Within r2SCAN+rVV10, the reaction O-H* + Si2Cl6 → O-Si(SiCl3)Cl2* + HCl at a full inhibitor layer of (dimethylamino)trimethylsilane (bound by SiMe3(NMe2) + H* → SiC3H9* + C2H7N; 2.8 per nm²) on amorphous SiO2 with 4.1 OH per nm² (1.45 nm² cell) (remark: one patch of a glass that a learned potential made; the slab has a lower form) is found to have a reacting H-Cl distance at the transition state of 1.64 Å, a reacting Si-O distance at the transition state of 1.78 Å, a reacting O-H distance at the transition state of 1.12 Å and a reacting Si-Cl distance at the transition state of 2.63 Å.